Computed values

Formula  System  Method  Remark  O 1s XPS binding energy shift (initial-state approximation) referenced to the mean of all O sites in the defect-free film [eV]  Initial-state oxygen 1s core-electron binding energy minus that of the same atom without the defect [eV]
amorphous InGaZnO4  O atom (bonded to 2 In, 1 Ga and 1 Zn; 3.23 Å from the defect) at an O vacancy holding two H (charge +2; as one H on metal and a hydroxyl; the missing O was bonded to 1 In and 2 Ga; nearest metals Ga at 1.9 Å, Ga at 2.1 Å, In at 2.3 Å, Zn at 2.9 Å and Zn at 3.1 Å)  r2SCAN meta-GGA  not checked against measurements; a learned potential made the glass; includes a lasting rearrangement of the glass; without the cell's charged background, about 0.2 eV higher per unit of positive charge; with the core hole its sign may differ  -0.41  -0.12